Q: What does r2SCAN give for the (111) surface of Ca3Tl [Fm-3m] (ending in half a plane of Ca over Ca and Tl)?
A: The outward relaxation of surface Ca atoms relative to the slab center is 0.77 Å.

Task: estimate the r2SCAN result for the tetrapotassium pyrophosphate (10-10) surface [P63/mmc] (2 K (out of K2P2O) termination above 2 O, P2O (out of K2P2O) and 4 O).
Answer: outward relaxation of surface K atoms relative to the slab center -0.33 Å

Task: estimate the r²SCAN+rVV10 with HSE06 band edges result for Ni on Zn's site in Zn2TeSe [I-42d].
Answer: PL FWHM (300 K, hole capture, initial charge -1) 0.22 eV

Task: estimate the r²SCAN+rVV10 result for the potassium cadmium trichloride (001) surface [Pnma] (Cl termination above K, from the bulk band edges).
Answer: E_vac − E_VBM 7.16 eV

Task: estimate the DD-RSH-CAM result for the point defect Na(Mo) in 2H-molybdenum disulphide [P63/mmc].
Answer: E_ZPL (hole capture, initial charge -2) 0.96 eV, relaxation energy for hole capture in charge state -2 0.04 eV, free-to-bound emission peak (radiative hole capture, initial q = -2) 0.92 eV and PL FWHM (300 K, hole capture, initial charge -2) 0.11 eV

Task: estimate the r2SCAN result for the dilute limit of Mn doping in CsCl-type PdIn (remark: it replaces In; with a chemical potential of -0.49 eV for the replaced atom).
Answer: E_sol relative to the pure solute element -0.47 eV

Q: What does r²SCAN with HSE06 band edges give for the point defect C(N) in Y3ONS2 [C2/m] (in the growth that favours it most)?
A: The formation energy at the VBM for charge state +3 is 0.05 eV, the formation energy at the VBM for charge state +2 is 0.42 eV, the formation energy at the VBM for charge state +1 is 1.13 eV, the formation energy at the VBM for charge state 0 is 2.27 eV and the formation energy at the VBM for charge state -1 is 4.12 eV.

Task: estimate the r2SCAN result for the Sc7AsS5 (001) surface [Cmcm] (a half-occupied layer of ScAs termination above Sc).
Answer: E_surf 1.11 J/m²

Q: What does HSE06 give for the point defect v(P) in MgSnAsP [I212121]?
A: The ε(0/+) − E_v is 0.74 eV, the E_c − ε(0/+) is 0.98 eV, the ε(-/0) − E_v is 0.92 eV and the E_c − ε(-/0) is 0.79 eV.

Q: What does r²SCAN with HSE06 band edges give for the point defect Si(P) in CdAsP [I212121] (in the growth that favours it most)?
A: The formation energy at the VBM for charge state +2 is 1.85 eV, the formation energy at the VBM for charge state +1 is 1.63 eV, the formation energy at the VBM for charge state 0 is 2.05 eV and the formation energy at the VBM for charge state -1 is 2.13 eV.

Q: What does r2SCAN give for the Y2Au2In (110) surface [P4/mbm] (Y termination above Au)?
A: The electron work function is 3.31 eV.

Q: What does HSE06 give for the Cd3TeS2 (132) surface [Fdd2] (Cd3TeS2 termination above Cd3TeS2, from the bulk band edges)?
A: The E_vac − E_VBM is 6.11 eV.

Task: estimate the HSE06 result for the Ag2Ga2Te3S (11-1) surface [C2] (Ag termination above Te, from the bulk band edges).
Answer: E_vac − E_VBM 5.56 eV

Task: estimate the HSE06 result for the (100) surface of Hg2SnS2Br2 [P21/c] (ending in Br over Hg, from the bulk band edges).
Answer: E_vac − E_VBM 6.43 eV

Q: What does r2SCAN give for the FeGa (11-20) surface [R-3m] (2 Ga termination above Fe2Ga2)?
A: The electron work function is 4.61 eV.

Task: estimate the r2SCAN result for a statistically disordered mixed crystal of AgIn0.733Al0.267O2 [R-3m].
Answer: ΔE_mix 32.4 meV per atom, regular solution parameter Ω 0.663 eV per shared site, ρ 7.02 g/cm³ and relative excess volume V^E/V_Vegard -0.1 %

Q: What does HSE06 give for the C(Si)-P(Ge) complex in zinc-blende Si0.5Ge0.5 [F-43m] (an ordered alloy) (remark: C_Si–P_Ge(-1) can rearrange into a lower defect)?
A: The defect magnetic moment μ in the q = -1 state is 0 μ_B.

Task: estimate the r²SCAN+rVV10 with HSE06 band edges result for H vacancy in P2N6H10S [P21/c] (site 4e at 0.47 0.23 0.7, in equilibrium with the phases into which the crystal would decompose) (remark: further charges may be stable).
Answer: formation energy at the VBM for charge state +1 0.86 eV, formation energy at the VBM for charge state 0 2.42 eV and formation energy at the VBM for charge state -1 3.81 eV

Task: estimate the r²SCAN+rVV10 with HSE06 band edges result for the point defect v(Te) in PtTeSe4 [C2/m] (remark: further charges may be stable).
Answer: ε(-/0) − E_v 0.05 eV, E_c − ε(-/0) 0.37 eV, ε(2-/-) − E_v 0.34 eV and E_c − ε(2-/-) 0.09 eV

Q: What does r²SCAN+rVV10 give for the point defect v(H)^{0} in C3H5NO2SZn [P212121] (site 4a at 0.16 0.82 0.94, H-rich)?
A: The unrelaxed defect formation energy is 2.02 eV and the net magnetic moment change Δμ is 1 μ_B.

Q: What does r2SCAN give for the brannerite-type magnesium metavanadate (010) surface (MgV2O6 termination above MgV2O6, from the bulk band edges)?
A: The E_vac − E_VBM is 7.52 eV.

Q: What does HSE06 give for the point defect O(P) in Sr3P14 [P21/c] (site 4e at 0.25 0.0 0.68) (remark: further charges may be stable)?
A: The ε(-/+) − E_v is 1.71 eV, the E_c − ε(-/+) is 0.84 eV, the ε(2-/-) − E_v is 1.92 eV, the E_c − ε(2-/-) is 0.62 eV, the ε(3-/2-) − E_v is 2.19 eV and the E_c − ε(3-/2-) is 0.35 eV.

Q: What does r²SCAN with HSE06 band edges give for Rb vacancy in hexagonal RbMgF3 [P63/mmc] (site 4f at 1/3 2/3 0.1) (remark: further charges may be stable)?
A: The ε(-/0) − E_v is 2.62 eV and the E_c − ε(-/0) is 6.68 eV.

Q: What does r²SCAN+rVV10 give for Pb2CdO2ICl [Cm]?
A: The area-normalized exfoliation energy is 20.0 meV/Å^2, the exfoliation energy is 69 meV per atom and the vacuum level difference between the two sides of the monolayer is 0.17 eV.